Formula	Case	Theory	Remark	Result
amorphous InGaZnO4 with 6.9 OH groups/nm²	surface Zn atom (bonded to 3 O, and to N of the adsorbate; 1.0 Å below the adsorbate-free surface's top heavy atom) beside intact adsorbed SiMe2(NMe2)2, coverage 0.86 × 10¹⁴ cm⁻²	r2SCAN ΔSCF on r2SCAN+rVV10 geometries	its lab check passed, but had no case like this; one small patch, and a learned potential made the glass; the surface is metastable, as it has a lower form; its calibration, in a metal, may not carry over; a bond of the surface opens	E_B(Zn 2p3/2) (adsorbate-free surface E_vac = 0, calibrated to one experimental line) 1025.81 eV
aqueous half-reaction [Fe(C4H4O6)(H2O)4]⁺ + e⁻ ⇌ [Fe(C4H4O6)(H2O)3] + H2O	ligand, in any protonation state: L-tartrate	r2SCAN-D4/SMD//B3LYP-D4 with 12 explicit outer waters	the method's mean absolute error on like measurements is 0.30 V	standard half-cell reduction potential versus SHE 0.21 V